We ran HLE16 on the tetragonal Mn$_2$Rb$_3$Br$_7$(100) surface in I4/mmm, No. 139 (7.9 Å thin film) (remark: not the ground state) and found that its EA is 4.3 eV. We ran HISS on the orthorhombic AgRbH$_2$Br$_4$(010) surface in I222, No. 23 (8.1 Å thin film) and found that its EA is 2.3 eV. When the orthorhombic TlPS$_3$(110) surface in Immm, No. 71 (20.5 Å thin film) is calculated with HSE06 hybrid DFT, the EA is 3.4 eV. When BN (cubic, F-43m) is measured, the electron affinity is -0.3 eV. We ran HSEsol on a two-dimensional (2D) nanosheet of h-boron nitride (5 layers thick) and found that its EA is 1.2 eV. We ran rVV10 on a two-dimensional (2D) nanosheet of monoclinic BiSb$_2$GaTe$_6$ in Cm, No. 8 (3 layers thick) (remark: doubtful) and found that its EA is 4.7 eV. When the (11-20) surface of ZnMoF6 in R-3 (10.4 Å film) is calculated with HSE12s, the EA is 5.9 eV. When the monoclinic Au$_2$CsF$_7$(001) surface in C2/c, No. 15 (12.6 Å thin film) is calculated with vdW-DF3-opt1, the EA is 5.9 eV. Experiment gives LiI (Fm-3m) an electron affinity of 1.4 eV. When the (110) surface of LiI in Fm-3m (8.4 Å film) is calculated with HSE06 hybrid DFT, the EA is 1.9 eV. We ran HSEsol on a (010) slab of orthorhombic barium manganese tetrafluoride (BaMnF$_4$) in Cmc2$_1$, No. 36 (7.5 Å thin film) (remark: not the ground state) and found that its EA is 1.5 eV. When a (100) slab of monoclinic gallium orthotantalate (GaTaO$_4$) in C2/m, No. 12 (12.0 Å thin film) is calculated with r2SCAN meta-GGA, the EA is 2.7 eV. When the trigonal Pb$_3$SSe$_2$(11$\bar{2}$0) surface in P$\bar{3}$m1, No. 164 (6.4 Å thin film) is calculated with r2SCAN meta-GGA, the EA is 4.3 eV. When the hexagonal SrHOI(11$\bar{2}$0) surface in P6$_3$mc, No. 186 (4.2 Å thin film) is calculated with r2SCAN+D4, the EA is 1.7 eV. When the orthorhombic In$_2$PAs(100) surface in Pca2$_1$, No. 29 (10.9 Å thin film) is calculated with HSE06 hybrid DFT, the EA is 4.2 eV. We ran DFT (PBEsol) on the (11-20) surface of CsCaSbCl6 in P312 (3.5 Å film) and found that its EA is 4.0 eV. We ran optB88-vdW on the (11-20) surface of AgAlSe2 in P3m1 (5.6 Å film) and found that its EA is 4.1 eV. When the tetragonal K$_5$HBr$_4$(100) surface in I4/mmm, No. 139 (9.2 Å thin film) is calculated with DFT (PBEsol), the EA is 1.6 eV.